Computed values

Q: What does DFT (r2SCAN) give for tetragonal Sc<sub>2</sub>RuInC in P4/mmm?
A: The reflectance (450 nm) is 47 %, the reflectance (550 nm) is 45 %, the reflectance (633 nm) is 52 % and the reflectance (650 nm) is 53 %.

Task: estimate the DFT (r2SCAN) result for orthorhombic AuBi in Cmcm.
Answer: absorption of a small sphere in water (400 to 700 nm) 13 μm²/μm³ and absorption of a small sphere in water (700 to 1350 nm) 3.4 μm²/μm³

Q: What does DFT (r2SCAN) give for orthorhombic Cr<sub>3</sub>CoN in Cmcm?
A: The volume is 11 Å³ per atom.

Task: estimate the r2SCAN+rVV10 result for tetragonal Ba<sub>2</sub>Sr<sub>4</sub>Sb<sub>3</sub>F<sub>2</sub> in I4/mmm.
Answer: shear modulus 23.1 GPa, Young's modulus 58.0 GPa, Poisson ratio 0.26, density 4.89 g/cm³, hydrostatic bulk modulus 39.7 GPa and universal anisotropy index 0.26

Q: What does r2SCAN+U shifted to the HSE06 gap give for monoclinic CuMnIrO<sub>6</sub> in C2/c?
A: The calculated onset above band gap is 0.02 eV, the onset of direct absorption at 10 per μm is 1.55 eV, the direct absorption at 589 nm is 64 per μm and the efficiency of an ideal solar cell 0.5 μm thick by direct absorption is 31.4 %.

Q: What does r2SCAN+rVV10 give for monoclinic Na<sub>2</sub>O<sub>2</sub>·8H<sub>2</sub>O in C2/c?
A: The nearest neighbours (O–H) is 0.97 Å, the nearest neighbours (O–O) is 1.48 Å and the nearest neighbours (Na–O) is 2.35 Å.

Q: What does DFT (r2SCAN) give for ScRh4Zn3 in R-3m?
A: The resistivity times mean free path along worst axis is 11.2 ×10⁻¹⁶ Ω m².

Q: What does hybrid DFT (HSE06) give for hexagonal Sr<sub>3</sub>AuIn<sub>3</sub>Ge<sub>2</sub> in P-62m?
A: The calculated band gap is 0.0 eV.